Computed values

At the DFT (r2SCAN) level, Cd4ZnSTe4 [R3m] (-1% biaxial strain in the (11-20) plane) shows an E_strain of 1.488 meV/atom and a mean in-plane stress (negative in compression) of -0.750 GPa.
At the rVV10 level, S₇Se₃Sn₃Ti₂ [P3m1, trigonal] (uniaxially strained by +1.5% along [112̄0], zero transverse strain) (remark: doubtful: the cells may differ in a second way, such as a distortion that only some of them made, so their differences needn't come from the stated change) shows an E_strain of 1.690 meV/atom.
At the GFN1-xTB (tight binding) level, 3R graphite (carbon) ((0001)-plane biaxial strain: -1.2%) shows an E_strain of 11.97 meV/atom and a mean in-plane stress (negative in compression) of -19.23 GPa.
According to PET-MAD-S 1.6 (machine-learned potential), Zr3AgZn2 [P4/mmm] (+1.6% biaxial strain in the (001) plane, other dimensions held) has an E_strain of 6.519 meV/atom and a mean in-plane stress (negative in compression) of 3.347 GPa.
At the SevenNet-l3i5 (machine-learned potential) level, BrTeTl₃ [C2/m, monoclinic] ((100)-plane biaxial strain: +1.5%) shows an E_strain of 0.527 meV/atom and a mean in-plane stress (negative in compression) of 0.129 GPa.
According to DFT (r2SCAN), Au₂S (aurous sulfide) [Pn3̄m, cubic] (uniaxial [111] strain of +0.8%) has an E_strain of 0.081 meV/atom and a uniaxial stress σ (positive in tension) of 0.135 GPa.
According to PET-OMAD-S (machine-learned potential), Ga₂SiSnSr₃ [Imm2, orthorhombic] (sheared by +1.5% between the [001] and [100] axes) has an E_strain of 0.521 meV/atom and a τ_shear of 0.394 GPa.
According to hybrid DFT (HSE06), C₂GeSi₅ [Pmm2, orthorhombic] (uniaxial [100] strain of +1.2%) has an E_strain of 1.552 meV/atom and a uniaxial stress σ (positive in tension) of 2.800 GPa.
At the DFT (r2SCAN) level, CuGeInS₄ [I4̄, tetragonal] (+3% (100) biaxial strain, out-of-plane dimension fixed) shows an E_strain of 12.13 meV/atom and a mean in-plane stress (negative in compression) of 2.730 GPa.
According to DFT (r2SCAN), F₃Li₃MoO₃ [R3, rhombohedral] ((0001)-plane biaxial strain: -1%) has an E_strain of 0.976 meV/atom and a mean in-plane stress (negative in compression) of -1.553 GPa.
At the DFT (r2SCAN) level, B₄Ga₃P₇ [I4̄m2, tetragonal] (-3% (100) biaxial strain, out-of-plane dimension fixed) shows an E_strain of 29.52 meV/atom and a mean in-plane stress (negative in compression) of -11.15 GPa.
At the r2SCAN+rVV10 level, Ag₂PbO₂ (silver plumbite) [C2/c, monoclinic] ((010)-plane biaxial strain: -1.2%) shows an E_strain of 1.465 meV/atom and a mean in-plane stress (negative in compression) of -1.155 GPa.
At the DFT (r2SCAN) level, w-boron arsenide ((101̄0)-plane biaxial strain: +1%) shows an E_strain of 3.103 meV/atom and a mean in-plane stress (negative in compression) of 3.646 GPa.
According to PET-MAD-S 1.6+D3(BJ) (machine-learned potential), Cd₃Mg₂S₃Se₂ [R3m, rhombohedral] ((0001)-plane biaxial strain: -3%) has an E_strain of 13.42 meV/atom and a mean in-plane stress (negative in compression) of -2.912 GPa.
At the PET-MAD-S 1.6 (machine-learned potential) level, MgN₂Zr [I4₁/amd, tetragonal] ((001)-plane biaxial strain: -3%) shows an E_strain of 31.14 meV/atom and a mean in-plane stress (negative in compression) of -15.23 GPa.
According to PET-OMat-S+D3(BJ) (machine-learned potential), HfPtSe₆Sn [R3, rhombohedral] (+2.4% (0001) biaxial strain, out-of-plane dimension fixed) has an E_strain of 11.60 meV/atom and a mean in-plane stress (negative in compression) of 3.054 GPa.
At the PBEsol+D3(BJ) level, Ba2SnPbO6 [C2/m] (-1% uniaxial strain along [100]) shows an E_strain of 0.819 meV/atom and a uniaxial stress σ (positive in tension) of -1.786 GPa.
According to LDA+U, cubic zinc peroxide ((001)-plane biaxial strain: +3%) has an E_strain of 13.90 meV/atom and a mean in-plane stress (negative in compression) of 8.787 GPa.
At the PET-OMat-S (machine-learned potential) level, WO₃ (tungsten(VI) oxide) [Pbcm, orthorhombic] (uniaxial [100] strain of +1.5%) (remark: doubtful) shows an E_strain of 2.303 meV/atom and a uniaxial stress σ (positive in tension) of 2.976 GPa.
At the PET-OMAD-S (machine-learned potential) level, GaAl2As3 [I-4m2] (-2.4% biaxial strain in the (110) plane) shows an E_strain of 8.580 meV/atom and a mean in-plane stress (negative in compression) of -2.552 GPa.
At the PET-MAD-S 1.6 (machine-learned potential) level, SrCu2Sn2 [C2/m] (-1% uniaxial strain along [001]) shows an E_strain of 0.696 meV/atom and a uniaxial stress σ (positive in tension) of -0.991 GPa.
According to CHGNet 0.3.0 (machine-learned potential), AlAsIn₃P₃ [Amm2, orthorhombic] ((010)-plane biaxial strain: +2.4%) has an E_strain of 3.853 meV/atom and a mean in-plane stress (negative in compression) of 1.080 GPa.
At the TPSS level, IrSiTa [F4̄3m, cubic] ((001)-plane biaxial strain: -2.25%) shows an E_strain of 14.76 meV/atom and a mean in-plane stress (negative in compression) of -6.085 GPa.
At the PBEsol+D3(BJ) level, CdHg₃MgS₅ [R3m, rhombohedral] (-4.5% (101̄0) biaxial strain, out-of-plane dimension fixed) shows an E_strain of 44.70 meV/atom and a mean in-plane stress (negative in compression) of -6.379 GPa.